{"formula": "amorphous Al2O3 with 7.2 OH per nm²", "case": "band of the O-H stretch of hydrogen-bonded OH bonded to two Al (the lower in wavenumber of 2 such; one mode per cell) at the reacting site after the step O-H* + HfCl4 → O-HfCl3* + HCl, 1.1 nm² cell", "xc": "rev-vdW-DF2", "remark": "such values missed their lab check in r2SCAN+rVV10; one small patch, and a learned potential made the glass; other bonds also changed, which the equation doesn't show; the product may have lower forms", "harmonic wavenumber [cm-1]": 2748}
{"formula": "hydrogen interstitial (H_i) in amorphous SnO₂", "case": "site-averaged", "xc": "HSE06 hybrid DFT", "remark": "a learned potential made the glass; not checked against measurements; the RPA puts such levels lower in energy", "transition level below conduction band (+1/-1, counting only the hydride at -1) [eV]": -1.54}
{"formula": "a-GaZnO (Ga:Zn = 5:1)", "case": "Ga atom (bonded to 4 O; to 5 O without the defect; 3.24 Å from the defect) at an O vacancy (charge +2; the missing O was bonded to 3 Ga and 1 Zn; nearest metals Zn at 2.3 Å, Ga at 2.4 Å, Ga at 2.5 Å, Ga at 2.6 Å and Ga at 3.2 Å)", "xc": "r2SCAN meta-GGA", "remark": "such values missed their lab check; a learned potential made the glass; includes a lasting rearrangement of the glass; the sign means little, as η is near 1", "quadrupole coupling C_Q of ⁷¹Ga [MHz]": 19.6, "field-gradient asymmetry η": 0.92}
{"formula": "α-cristobalite SiO₂(101) with 4.9 single Si-OH groups per nm²", "case": "reaction O-SbCl2* + H2O + H2O → O-SbCl(OH)* + HCl + H2O (co-reactant's ligand exchange; following O-H* + SbCl3 → O-SbCl2* + HCl; the grafted Sb is bonded to one O of the surface), in-plane supercell area 1.63 nm²", "xc": "r²SCAN+rVV10", "zero-point correction to the co-adsorption energy of both molecules before reaction [eV]": 0.22, "zero-point correction to the reaction energy (from the separated reactants to the separated products) [eV]": -0.06}
{"formula": "amorphous In-Ga-Zn-O (In:Ga:Zn = 3:2:1)", "case": "Zn atom (bonded to 4 O at 1.88 to 2.03 Å), quenched sample no. 5, free of defects", "xc": "r²SCAN with semicore states", "remark": "such values missed their lab check; a learned potential made the glass", "quadrupole coupling C_Q of ⁶⁷Zn [MHz]": -23.0}
{"formula": "gas-phase dissociative ionization e⁻ + TeH(OtBu) → Te(OtBu) + H⁺ + 2 e⁻", "xc": "r²SCAN-D4//ωB97X-D3(BJ)", "remark": "not checked against measurements", "thermochemical threshold energy at 0 K [eV]": 16.14}
{"formula": "gaseous Y(vinyl)Cl2", "case": "name: dichloro(vinyl)yttrium", "xc": "binary-encounter-Bethe (BEB) theory on G0W0 levels//ωB97X-D3(BJ)", "remark": "not checked against measurements", "peak total electron-impact ionization cross section [Å²]": 16.6, "electron energy at the peak of the ionization cross section [eV]": 68}
{"formula": "gas-phase ligand exchange Ga(CH3)3 + Si(CH3)3(N(CH3)2) → Ga(N(CH3)2)(CH3)2 + Si(CH3)4", "xc": "ωB97M-V//ωB97X-D3(BJ)", "Eckart tunneling factor at the highest transition state (100 °C)": 1, "Eckart tunneling factor at the highest transition state (200 °C)": 1, "Eckart tunneling factor at the highest transition state (300 °C)": 1, "Eckart tunneling factor at the highest transition state (400 °C)": 1}
{"formula": "diffusion of the interstitial F along the coincidence interface of Al3Sc(111) with Ti-terminated TiN(111)", "case": "1:4 coincidence cell, rotation angle 0°, TiN strained by -3.4% and -3.4%", "xc": "RPBE", "remark": "the same calculation in r2SCAN missed its lab check; an idealized interface", "segregation energy from the same defect in bulk Al3Sc (negative if bound) [eV]": -0.43}
{"formula": "silicon-rich hydrogenated amorphous silicon nitride (SiN:H) with 13% H (modelled as Si52N56H16)", "case": "one NH3 molecule, at one cell's bottleneck, centred 1.72 Å from the nearest atom of the undisturbed glass, closest contact N to Si 1.77 Å", "xc": "PBE0-D3(BJ) on r²SCAN+rVV10 geometries", "remark": "not checked against measurements; the glass is a bond-switching model; bonds of the glass change; for the intact gas, which may also react with the glass; the gas reacts beyond the saddle; a lower path may be missing", "barrier to permeation (highest point of the easiest path through the glass, relative to the free gas) [eV]": 3.02, "barrier to diffusion (highest point of the easiest path through the glass, relative to the lowest site) [eV]": 1.25}
{"formula": "O vacancy near the interface of nitrided SiO2 on 4H-SiC(11-20)", "case": "at a depth of 0.6 Å in amorphous SiO₂ from interface 1, 2-fold coordinated by Si", "xc": "HSE06 hybrid DFT", "remark": "one site in one model", "net spin moment (charge state 0) [μB]": 0.00, "shortest distance across the vacancy, Si-Si (charge state 0) [Å]": 2.55}
{"formula": "the aqueous cleavage of the Si-P bond of Si(OH)3-PH2 (a cluster model of phosphorus-doped silicon) by water", "case": "3 further explicit waters, in pure water, associative path", "xc": "ωB97M-V/SMD//B3LYP-D4", "remark": "this method missed its lab check", "electronic energy of the product complex relative to the separated reactants [kJ/mol]": -111.2}